{"compound": "amorphous SiO2 of ordinary density, built by bond switching", "system": "one N2 molecule, at one cell's bottleneck, in a ring of 7 Si and 7 O atoms, centred 2.38 Å from the nearest atom of the undisturbed glass, closest contact N to O 2.53 Å", "method": "r²SCAN+rVV10", "remark": "this method missed its lab check on average over such films; the glass is a bond-switching model", "barrier to permeation (highest point of the easiest path through the glass, relative to the free gas) [eV]": 0.72, "barrier to diffusion (highest point of the easiest path through the glass, relative to the lowest site) [eV]": 0.99, "zero-point correction to the barrier to permeation [eV]": 0.06}